{"compound": "InGaZnO4 (amorphous)", "system": "In atom (bonded to 6 O; 2.70 Å from the defect) at interstitial H (charge -1; as a hydroxyl; nearest metals Zn at 2.6 Å, Zn at 2.7 Å, In at 2.7 Å, In at 2.9 Å and Zn at 3.4 Å)", "method": "LAK on r2SCAN geometries", "remark": "such values missed their lab check, which had only other elements; a learned potential made the glass; it may ionize in a larger cell; metals trap two of the electrons, and in HSE06 such forms are almost never as stable as charge +1", "quadrupole coupling constant C_Q of ¹¹⁵In [MHz]": -262}